Simulation summary

| crystal | space group | case | functional | remark | electron affinity [eV] | lab value |
|---|---|---|---|---|---|---|
| rutile titanium(IV) oxide(110) surface | P4_2/mnm, no. 136 | 9.7 Å slab | PBE0+D3(BJ)-ATM | - | 5.19 | TiO2 (rutile, P42/mnm): electron affinity = 3.9 eV (approximate) |
| PNbS4 | I-4 | (100) surface, 11.3 Å film | r²SCAN | doubtful: the cells may differ in a second way, such as a distortion that only some of them made, so their differences needn't come from the stated change | 5.47 | - |
| HgPSe3 | C2/c, no. 15 | freestanding sheet, 1-layer slab | PBE+D3(BJ) | - | 4.40 | - |
| tin(II) oxide | Pmn2_1, no. 31 | freestanding sheet, thickness of 3 layers | HSE06@PBE | - | 3.05 | SnO (P4/nmm): electron affinity = 3.8 eV (printed film about 4 nm thick, UPS) |
| cadmium dichloride | R-3m, no. 166 | freestanding sheet, thickness of 3 layers | revPBE+D3(BJ) | - | 4.27 | - |
| In3AlP4 | P3m1 | (11-20) surface, 6.1 Å film | PBEsol+D3 | - | 4.24 | - |
| MgSnO2 | P21/m | (010) surface, 3.5 Å film | PBEsol | - | 3.02 | - |
| lutetium(III) fluoride(10-10) surface | P-3m1, no. 164 | 9.9 Å slab | HSE06@PBE | - | 1.70 | - |
| Sn2Ge3SeTe4 | Cm | (010) surface, 4.2 Å film | PBEsol | doubtful: the k-mesh, or the interpolation on it, may be too coarse | 3.96 | - |
| 1T-platinum disulphide | - | freestanding sheet, thickness of 2 layers | PBE | - | 4.67 | - |
| Ga3P3H2 | R3m, no. 160 | freestanding sheet, 1-layer slab | PBE+D3(BJ) | doubtful | 2.18 | - |
| Ga2Te2ClI | P2/m | sheet, 3 layers | HSE06@PBE | doubtful | 4.22 | - |
| PbCdSTe(11-20) surface | R3m, no. 160 | 4.3 Å slab | PBE | - | 3.11 | - |
| ordered InSe0.5S0.5 | R3m, no. 160 | freestanding sheet, thickness of 3 layers | PBE+D3(BJ) | doubtful | 5.04 | - |
| GeSi5 | Imm2 | (010) surface, 11.6 Å film, hydrogen-capped | HSE06@PBE | - | 3.36 | - |
| 1T-HfS2 | P-3m1 | sheet, 3 layers | PBEsol | - | 5.37 | - |
| monoclinic hafnium dioxide(010) surface | P2_1/c, no. 14 | 5.2 Å slab | HSE03 | - | 1.87 | HfO2 (phase not stated): electron affinity = 2.5 eV |
| rock-salt aluminium nitride(001) surface | - | 18.2 Å slab | r²SCAN | - | 0.99 | AlN (wurtzite, P63mc): electron affinity = 1.9 eV (298 K) |
| ordered KCl0.5Br0.5(110) surface | P4/mmm, no. 123 | 13.1 Å slab | PBE | - | 1.52 | - |
| MgH4ZnO4 | - | neutral vacant O site (Va_O) (3-fold site) in a sheet, 20-atom host supercell | PBE | doubtful | 1.12 | - |
| MgSnSTe(11-20) surface | R3m, no. 160 | 6.1 Å slab | PBE | - | 3.37 | - |
| rutile germanium oxide(110) surface | - | 12.5 Å slab | PBEsol | - | 6.55 | - |
| GeSi2N4(100) surface | P2_1/m, no. 11 | 13.5 Å slab | HSE06 | - | 5.39 | - |
| LiAlPI(11-20) surface | R3m, no. 160 | 6.3 Å slab | vdW-DF-cx | doubtful: the cells may differ in a second way, such as a distortion that only some of them made, so their differences needn't come from the stated change | 3.48 | - |